Simulation summary

Within r2SCAN+rVV10, the band of the bend of OH bonded to Al and Si (one mode per cell) at the reacting site after the step O-SiMe3* + Al2Me6 → O-Al2Me5* + SiMe4 (earlier: SiMe3(NMe2) binds at O-H and loses NMe2 as HNMe2) on α-cristobalite SiO2(101) surface with 4.9 single silanol groups per nm² (1.6 nm² cell) (remark: such values missed their lab check in r2SCAN+rVV10; the product may have lower forms) is found to have a harmonic wavenumber of 1074 cm-1.
Ti on Al's site next to Zr on Al's site in wurtzite AlN [P63mc] (charge 0, spin 1, about Cs symmetry, nucleus: N with 3 Al at 1.88 to 1.92 Å, 1 Ti at 2.04 Å and 1 Zr at 2.70 Å, 2.04 Å from the atom with the most spin) was studied in hybrid DFT (HSE06) (remark: the ground state is unsure), where its isotropic ¹⁴N hyperfine coupling a equals -2.23 MHz, its axial ¹⁴N hyperfine coupling b (A∥ = a + 2b) equals -0.60 MHz, its quadrupole coupling eQVzz/h of ¹⁴N equals -0.87 MHz, its field-gradient asymmetry η equals 0.73, its net spin on the atom (in its Voronoi cell) equals 0.057 electrons and its net s spin on the atom (in its PAW sphere) equals -0.002 electrons.